Computed values

r2SCAN run on tetragonal Sr2Ag2NiO2Se2 [#139] finished: magnetization M = 0.00 Bohr magnetons per atom
r2SCAN run on tetragonal CaYCu4Si4 [#123] finished: mean Bader basin volume V_Bader of Ca = 12.7 Å^3, mean Bader basin volume V_Bader of Y = 14.9 Å^3, mean Bader basin volume V_Bader of Cu = 14.4 Å^3, mean Bader basin volume V_Bader of Si = 18.1 Å^3
r2SCAN run on Zr3TiO [Pm-3m] finished: plasma frequency ωp = 4.27 eV, rms electron group velocity at EF = 3.96 ×10⁵ m/s, bulk resistivity × electron mean free path = 10.9 ×10⁻¹⁶ Ω m²
r2SCAN run on hexagonal WRu3 [#187] finished: main component Vzz of the EFG tensor at W = 2.15 ×10²¹ V/m², (Vxx − Vyy)/Vzz at the W site = 0.00
r2SCAN run on tetragonal Mg5Pt4Au [#123] finished: calculated bandgap = 0.00 eV
r2SCAN+rVV10 run on orthorhombic SrAlSb [#62] finished: main component Vzz of the EFG tensor at Sr = 3.45 ×10²¹ V/m², (Vxx − Vyy)/Vzz at the Sr site = 0.15, abs(CQ) for Sr = 25.5 MHz, highest nuclear quadrupole resonance frequency of strontium = 4.24 MHz, main component Vzz of the EFG tensor at Al = 2.68 ×10²¹ V/m², (Vxx − Vyy)/Vzz at the Al site = 0.83
r2SCAN+rVV10 run on trigonal Rb3Bi2Cl9 [#150] finished: hull distance = 34 meV/atom, energy of cohesion = 3.11 eV/atom, mass per unit volume = 3.66 g/cc, formation energy with SOC = -1.664 eV/atom
r2SCAN+rVV10 run on monoclinic C2H6N6O2 [#9] finished: 2p-projected electron count per N site in the occupied bands = 3.3, occupied N 2p band centre relative to the VBM = -5.28 eV